Simulation summary

- diamond (carbon), O–Sn defect pair (OC–SnC), charge -1, spin 1/2, about C1 symmetry, nucleus: C with 3 C at 1.48 to 1.50 Å and 1 Sn at 2.52 Å, with the most spin: HSE06 A_iso(¹³C) 150 MHz, anisotropic ¹³C HFC A_aniso (A∥ = A_iso + 2A_aniso) 73.2 MHz, Voronoi atomic spin population ρ 0.616 electrons, net s-electron spin within the atom's projector augmented-wave sphere 0.034 electrons, local p-channel spin population (PAW-sphere projection) 0.397 electrons